DFT results

formula, method, theoretical band gap [eV], expt.
gallium nitride, GW (G0W0 from PBE), 2.83, "band gap 3.44 eV (wurtzite, 300 K)"